First-principles data

We ran r2SCAN on SrMg4Ga4 (P42/nmc) and found that its mean Bader effective charge Q_B of Sr is 1.40 e, its mean Bader effective charge Q_B of Mg is 1.47 e and its mean Bader effective charge Q_B of Ga is -1.82 e.
We ran r2SCAN+rVV10 on (NH₄)₂HPO₃·H₂O (P2₁/c) and found that its mean Bader effective charge Q_B of N is -1.25 e, its mean Bader effective charge Q_B of H is 0.43 e, its mean Bader effective charge Q_B of P is 3.66 e and its mean Bader effective charge Q_B of O is -1.48 e.
We ran r2SCAN on Li₂CoSnS₄ (Pc) and found that its mean Bader effective charge Q_B of Li is 0.89 e, its mean Bader effective charge Q_B of Co is 0.97 e, its mean Bader effective charge Q_B of Sn is 1.60 e and its mean Bader effective charge Q_B of S is -1.08 e.
We ran r2SCAN on Ni₂Au₃Zn₄ (C2/m) and found that its mean Bader effective charge Q_B of Ni is 0.02 e, its mean Bader effective charge Q_B of Au is -0.65 e and its mean Bader effective charge Q_B of Zn is 0.48 e.
We ran r2SCAN+U on Sr2Ca2CuCo3O12 (Pm) and found that its mean Bader effective charge Q_B of Sr is 1.62 e, its mean Bader effective charge Q_B of Ca is 1.63 e, its mean Bader effective charge Q_B of Cu is 1.40 e, its mean Bader effective charge Q_B of Co is 1.75 e and its mean Bader effective charge Q_B of O is -1.10 e.
We ran r2SCAN on Ti₈Nb₂CrSb₅ (I422) and found that its mean Bader effective charge Q_B of Ti is 1.02 e, its mean Bader effective charge Q_B of Nb is 0.34 e, its mean Bader effective charge Q_B of Cr is -0.90 e and its mean Bader effective charge Q_B of Sb is -1.59 e.
We ran r2SCAN+rVV10 on SrCa₈Bi₆ (R3̄) and found that its mean Bader effective charge Q_B of Sr is 1.39 e, its mean Bader effective charge Q_B of Ca is 1.39 e and its mean Bader effective charge Q_B of Bi is -2.08 e.
We ran r2SCAN on Y₃Ru₂Zn₉ (Immm) and found that its mean Bader effective charge Q_B of Y is 1.66 e, its mean Bader effective charge Q_B of Ru is -0.93 e and its mean Bader effective charge Q_B of Zn is -0.35 e.
When La₂NiPt₄As₃ (P4̄m2) is calculated with r2SCAN, the mean Bader effective charge Q_B of La is 1.66 e, the mean Bader effective charge Q_B of Ni is 0.11 e, the mean Bader effective charge Q_B of Pt is -0.79 e and the mean Bader effective charge Q_B of As is -0.09 e.
When Bi2V3(PO4)6 (P1) is calculated with r2SCAN+U, the mean Bader effective charge Q_B of Bi is 2.12 e, the mean Bader effective charge Q_B of V is 2.32 e, the mean Bader effective charge Q_B of P is 3.89 e and the mean Bader effective charge Q_B of O is -1.44 e.
When Sr5CaO6 (C2/m) is calculated with r2SCAN, the mean Bader effective charge Q_B of Sr is 1.53 e, the mean Bader effective charge Q_B of Ca is 1.55 e and the mean Bader effective charge Q_B of O is -1.53 e.
We ran r2SCAN on GdAsS (Pnma) and found that its mean Bader effective charge Q_B of Gd is 1.84 e, its mean Bader effective charge Q_B of As is -0.53 e and its mean Bader effective charge Q_B of S is -1.30 e.
We ran r2SCAN on Fe₄Al₁₁ (P1̄) and found that its mean Bader effective charge Q_B of Fe is -3.62 e and its mean Bader effective charge Q_B of Al is 1.32 e.
We ran r2SCAN on Y₂AlSi (P2₁/m) and found that its mean Bader effective charge Q_B of Y is 1.51 e, its mean Bader effective charge Q_B of Al is -0.53 e and its mean Bader effective charge Q_B of Si is -2.49 e.
When Mg5AgZn4 (P4/mmm) is calculated with r2SCAN, the mean Bader effective charge Q_B of Mg is 1.54 e, the mean Bader effective charge Q_B of Ag is -1.62 e and the mean Bader effective charge Q_B of Zn is -1.53 e.
We ran r2SCAN on VCoRhZn (F4̄3m) and found that its mean Bader effective charge Q_B of V is 1.15 e, its mean Bader effective charge Q_B of Co is -0.24 e, its mean Bader effective charge Q_B of Rh is -1.09 e and its mean Bader effective charge Q_B of Zn is 0.17 e.
We ran r2SCAN on PbLu2F8 (C2/m) and found that its mean Bader effective charge Q_B of Pb is 1.67 e, its mean Bader effective charge Q_B of Lu is 2.38 e and its mean Bader effective charge Q_B of F is -0.80 e.
We ran r2SCAN on NiCu₆Au₅ (Cmmm) and found that its mean Bader effective charge Q_B of Ni is 0.12 e, its mean Bader effective charge Q_B of Cu is 0.30 e and its mean Bader effective charge Q_B of Au is -0.39 e.
When Fe₄Ir₅Ga (P4/mmm) is calculated with r2SCAN, the mean Bader effective charge Q_B of Fe is 0.85 e, the mean Bader effective charge Q_B of Ir is -0.85 e and the mean Bader effective charge Q_B of Ga is 0.88 e.
When Y₆AlS₄ (Cmcm) is calculated with r2SCAN, the mean Bader effective charge Q_B of Y is 1.55 e, the mean Bader effective charge Q_B of Al is -2.20 e and the mean Bader effective charge Q_B of S is -1.72 e.
When Zr₁₂InAl₃ (P4/mmm) is calculated with r2SCAN, the mean Bader effective charge Q_B of Zr is 0.44 e, the mean Bader effective charge Q_B of In is -1.48 e and the mean Bader effective charge Q_B of Al is -1.26 e.
We ran r2SCAN+rVV10 on C₂₀H₁₇N₃ (P2₁) and found that its mean Bader effective charge Q_B of C is 0.16 e, its mean Bader effective charge Q_B of H is 0.04 e and its mean Bader effective charge Q_B of N is -1.29 e.
We ran r2SCAN on La₂IrPdP₂ (P6̄m2) and found that its mean Bader effective charge Q_B of La is 1.65 e, its mean Bader effective charge Q_B of Ir is -0.98 e, its mean Bader effective charge Q_B of Pd is -0.59 e and its mean Bader effective charge Q_B of P is -0.86 e.
We ran r2SCAN+rVV10 on RaAgAmSe₃ (Cmcm) and found that its mean Bader effective charge Q_B of Ag is 0.15 e, its mean Bader effective charge Q_B of Ra is 1.50 e, its mean Bader effective charge Q_B of Am is 1.62 e and its mean Bader effective charge Q_B of Se is -1.09 e.